DFT results

Calculations on near-interface Ti_Ga plus H in an a-Al2O3/a-InGa3Zn2O8 stack (2.2 Å from interface 1 on the amorphous InGa3Zn2O8 side) with HSE06 (remark: one site in one model; not checked against measurements) yield a binding energy with respect to atomic H (positive = exothermic binding), q = +1 → +1 of 2.28 eV, an E_b(H) at E_F = E_V of a-InGa3Zn2O8 (vs. free H atom, E_b > 0 means bound) of 5.35 eV, a binding energy with respect to atomic H (positive = exothermic binding) at E_F = E_V + E_g/2 of amorphous InGa3Zn2O8 of 3.92 eV and a H binding energy with E_F at the conduction band edge of a-InGa3Zn2O8 (free-atom reference, positive = bound) of 2.49 eV.

Calculations on V_O + H near the interface of a-HfO2 on a-InGaZn4O7 (0.9 Å from interface 2 on the amorphous InGaZn4O7 side) with r²SCAN (remark: one site in one model; the passivant doesn't stay bonded at the defect; includes a wider rearrangement of the stack; not checked against measurements) yield a binding energy with respect to atomic H (positive = exothermic binding), q = +1 → +1 of 3.78 eV.

With r²SCAN, we obtain for H-decorated O vacancy near the interface of amorphous SiO2 on amorphous InGaZnO4 (interface model 2) (3.2 Å from interface 1 on the amorphous InGaZnO4 side) (remark: one site in one model; includes a wider rearrangement of the stack; not checked against measurements) a binding energy with respect to atomic H (positive = exothermic binding), q = +1 → +1 of 4.16 eV.

Calculations on an O vacancy with added H near the interface of amorphous Al2O3 on amorphous InGaZn4O7 (0.7 Å into the amorphous Al2O3 from interface 1) with HISS (remark: one site in one model; includes a wider rearrangement of the stack; not checked against measurements) yield a binding energy with respect to atomic H (positive = exothermic binding), q = +1 → +1 of 3.81 eV.

Calculations on a regular Si-Si bond with added H near the interface of nitrided SiO2 on Si(001) (1.2 Å from interface 1 on the Si side) with HSE06 (remark: one site in one model; not checked against measurements) yield a binding energy relative to an isolated H atom with the Fermi level at the Si valence band maximum (positive = bound) of 2.29 eV, a H detachment energy to a free atom (electron chemical potential at Si midgap, positive if bound) of 1.73 eV and a binding energy relative to an isolated H atom with the Fermi level at the Si conduction band minimum (positive = bound) of 1.76 eV.

With r²SCAN, we obtain for near-interface Sn_In plus H in an a-HfO2/a-In3GaZn2O8 stack (1.5 Å from interface 1 on the amorphous In3GaZn2O8 side) (remark: one site in one model; not checked against measurements) a binding energy with respect to atomic H (positive = exothermic binding), q = +1 → +1 of 2.32 eV, an E_b(H) at E_F = E_V of a-In3GaZn2O8 (vs. free H atom, E_b > 0 means bound) of 4.21 eV, a binding energy with respect to atomic H (positive = exothermic binding) at E_F = E_V + E_g/2 of amorphous In3GaZn2O8 of 3.62 eV and a H binding energy with E_F at the conduction band edge of a-In3GaZn2O8 (free-atom reference, positive = bound) of 3.03 eV.

With HSE06, we obtain for the hydrogen-decorated oxygen vacancy close to the a-Al2O3/bixbyite-In2O3(001) interface (1.9 Å from interface 1 on the amorphous Al2O3 side) (remark: one site in one model; includes a wider rearrangement of the stack; a lower structure may be missing; the passivant doesn't stay bonded at the defect; its depth differs with its charge; not checked against measurements) an energy gained by binding a free H atom with the Fermi level at the top of the valence band of bixbyite In2O3 of 6.11 eV, an energy released on binding a free H atom with the Fermi level in the middle of the band gap of bixbyite In2O3 of 4.81 eV and a H removal energy referenced to the free atom at E_F = E_v + E_g of bixbyite In2O3 (positive if bound) of 3.51 eV.

Calculations on near-interface N_O plus H in an a-Al2O3/a-InGaZnO4 stack (2.7 Å from interface 2 on the amorphous InGaZnO4 side) with HISS (remark: one site in one model; includes a wider rearrangement of the stack; not checked against measurements) yield a binding energy with respect to atomic H (positive = exothermic binding), q = +1 → +1 of 2.88 eV and a H binding energy with E_F at the conduction band edge of a-InGaZnO4 (free-atom reference, positive = bound) of 3.01 eV.

Calculations on near-interface Sn_In plus H in an a-Al2O3/a-In3GaZn2O8 stack (2.4 Å from interface 1 on the amorphous In3GaZn2O8 side) with HISS (remark: one site in one model; not checked against measurements) yield an E_b(H) at E_F = E_V of a-In3GaZn2O8 (vs. free H atom, E_b > 0 means bound) of 5.81 eV, a binding energy with respect to atomic H (positive = exothermic binding) at E_F = E_V + E_g/2 of amorphous In3GaZn2O8 of 4.22 eV and a H binding energy with E_F at the conduction band edge of a-In3GaZn2O8 (free-atom reference, positive = bound) of 2.62 eV.

With HSE06, we obtain for a regular As-As bond with added H near the interface of Al2O3 on As-terminated In0.5Ga0.5As(001) (distance from interface 1 1.2 Å, within In0.5Ga0.5As, upper (001) face ending in As and adjoining Al2O3) (remark: one site in one model; includes a wider rearrangement of the stack; not checked against measurements) a binding energy with respect to atomic H (positive = exothermic binding), q = +2 → +2 of 2.32 eV, a binding energy with respect to atomic H (positive = exothermic binding), q = +1 → +1 of 3.06 eV, a H binding energy E_b (free-atom reference, E_F at the In0.5Ga0.5As VBM, positive = bound) of 2.88 eV, a H binding energy relative to the gas-phase atom (positive when bound, E_F midway between the VBM and CBM of In0.5Ga0.5As) of 2.62 eV and a H removal energy referenced to the free atom at E_F = E_v + E_g of In0.5Ga0.5As (positive if bound) of 2.36 eV.

With HSE06, we obtain for a Si dangling bond (backed by three O) with added H near the interface of SiO2 on Si0.75Ge0.25(110) strained to Si (4.3 Å from interface 2 on the amorphous SiO2 side) (remark: one site in one model; a lower structure may be missing; this method missed its lab check) a binding energy with respect to atomic H (positive = exothermic binding), q = 0 → 0 of 4.25 eV, a H binding energy E_b (free-atom reference, E_F at the Si0.75Ge0.25 VBM, positive = bound) of 3.68 eV, a H binding energy relative to the gas-phase atom (positive when bound, E_F midway between the VBM and CBM of Si0.75Ge0.25) of 4.12 eV and a H removal energy referenced to the free atom at E_F = E_v + E_g of Si0.75Ge0.25 (positive if bound) of 4.25 eV.

Calculations on V_O + H near the interface of a-HfO2 on a-InGa3Zn2O8 (1.4 Å from interface 1 on the amorphous InGa3Zn2O8 side) with HISS (remark: one site in one model; includes a wider rearrangement of the stack; a lower structure may be missing; the passivant doesn't stay bonded at the defect; not checked against measurements) yield a binding energy with respect to atomic H (positive = exothermic binding), q = +2 → +2 of 1.33 eV.

Calculations on a Si dangling bond (backed by three N) with added H near the interface of SiO2 on Si3N4 (model 2) (5.4 Å from interface 1 on the amorphous Si3N4 side) with r²SCAN (remark: one site in one model; the defect moves or rebonds away from this site; a lower structure may be missing; not checked against measurements) yield a binding energy with respect to atomic H (positive = exothermic binding) at E_F = E_V + E_g/2 of amorphous Si3N4 of 2.57 eV and a H binding energy with E_F at the conduction band edge of a-Si3N4 (free-atom reference, positive = bound) of 0.79 eV.

With HSE06, we obtain for V_O + H near the interface of a-HfO2 on a-In2O3 (5.4 Å from interface 1 on the amorphous HfO2 side) (remark: one site in one model; not checked against measurements) a binding energy with respect to atomic H (positive = exothermic binding), q = +1 → +1 of 3.78 eV.

Calculations on an extra H atom at the dangling bond of a Si atom bound to three C atoms in the vicinity of the SiO2/4H-SiC(11-20) interface (0.8 Å from interface 1, 4H-SiC side) with HISS (remark: one site in one model; a lower structure may be missing; the same calculation in HSE06 missed its lab check) yield a binding energy with respect to atomic H (positive = exothermic binding), q = +1 → +1 of 2.14 eV, a binding energy with respect to atomic H (positive = exothermic binding), q = 0 → 0 of 3.95 eV, an energy released on capture of an isolated hydrogen atom from vacuum (E_F − E_V = 0 in 4H-SiC) of 2.14 eV, a hydrogen binding energy referenced to the isolated atom (Fermi energy at the center of the 4H-SiC bandgap, positive if favorable) of 3.94 eV and a binding energy relative to an isolated H atom with the Fermi level at the conduction band minimum of 4H-SiC (positive = bound) of 3.61 eV.

With HISS, we obtain for Si on Ga's site with added H near the interface of amorphous HfO2 on amorphous InGaZnO4 (2.8 Å into the amorphous InGaZnO4 from interface 1) (remark: one site in one model; includes a wider rearrangement of the stack; not checked against measurements) an E_b(H) at E_F = E_V of a-InGaZnO4 (vs. free H atom, E_b > 0 means bound) of 6.37 eV, a binding energy with respect to atomic H (positive = exothermic binding) at E_F = E_V + E_g/2 of amorphous InGaZnO4 of 4.60 eV and a H binding energy with E_F at the conduction band edge of a-InGaZnO4 (free-atom reference, positive = bound) of 2.82 eV.